interstitial Se inside the layer in free-standing monolayer WSe2 (2H) under 2% biaxial tension | hybrid DFT (HSE06) | most stable charge state for EF at midgap: 0.00 e | maximum stable defect charge q_max: 1 e | lowest stable charge state: 0.00 e
Cu on Mo's site in free-standing monolayer 2H-MoS2 | rev-vdW-DF2 | most stable charge state for EF at midgap: 0.00 e
P on S's site beside a vacancy of S across the layer in free-standing monolayer 2H-WS2 | dielectric-dependent range-separated hybrid r2SCAN | most stable charge state for EF at midgap: -1 e | maximum stable defect charge q_max: 1 e | lowest stable charge state: -1 e
vacancy of B beside a vacancy of N in free-standing monolayer h-BN | dielectric-dependent range-separated hybrid r2SCAN | most stable charge state for EF at midgap: 0.00 e | maximum stable defect charge q_max: 1 e | lowest stable charge state: -2 e
bismuth adatom on a free-standing trigonal-prismatic (2H) MoTe₂ monolayer | r2SCAN+rVV10 | most stable charge state for EF at midgap: 0.00 e